compound  symmetry  system  measured  method  remark  conduction band minimum below the vacuum level [eV]
LiGaSSe(100) surface  Pmn21  slab thickness = 3.9 Å  -  DFT (PBEsol)  -  3.64
PbS(10-10) surface  P63mc  slab thickness = 7.1 Å  PbS (Fm-3m): electron affinity = 4.6 eV (300 K)  r2SCAN meta-GGA  -  4.00
Nb4SiTe4  Pbam  sheet, 2 layers  -  HSE06 hybrid DFT  doubtful: the step to a band edge, which was taken from another method's bands, may not hold here  4.87
Hf2SnS6  C2/m  isolated sheet, thickness 1 layer  -  rSCAN  -  5.52